Bi interstitial in a-Ru50Ta50 (relaxed from the largest voids, site-averaged) was studied in RPBE on r2SCAN geometries (remark: not checked against measurements; a learned potential made the glass; some hops don't start from their lowest state), where its solution energy at the transition state of the lowest-barrier hop (bulk Bi reference) equals 3.34 eV. Au interstitial in a-TiN (relaxed from the largest voids, site-averaged) was studied in PBEsol on r2SCAN geometries (remark: the same calculation in r2SCAN missed its lab check; a learned potential made the glass; other atoms move most in some hops; some hops don't start from their lowest state; an estimate, as the glass settled further at some sites; the glass settled further at some sites; single hops understate the barrier to diffusion), where its solution energy at the transition state of the lowest-barrier hop (bulk Au reference) equals 3.92 eV. Mg interstitial in a-Ni60Nb40 (relaxed from the largest voids, site-averaged) was studied in RPBE on r2SCAN geometries (remark: not checked against measurements; a learned potential made the glass; other atoms move most in some hops), where its solution energy at the transition state of the lowest-barrier hop (bulk Mg reference) equals 2.52 eV. Within RPBE on r2SCAN geometries, Bi interstitial in a-Ta50Si20N30 (relaxed from the largest voids, site-averaged) (remark: the same calculation in r2SCAN missed its lab check; a learned potential made the glass; an estimate, as the glass settled further at some sites; single hops understate the barrier to diffusion) is found to have a solution energy at the transition state of the lowest-barrier hop (bulk Bi reference) of 4.62 eV. Sn interstitial in a-Ta2N (relaxed from the largest voids, site-averaged) was studied in r2SCAN (remark: this method missed its lab check; a learned potential made the glass; an estimate, as the glass settled further at some sites; single hops understate the barrier to diffusion), where its solution energy at the transition state of the lowest-barrier hop (bulk Sn reference) equals 3.38 eV.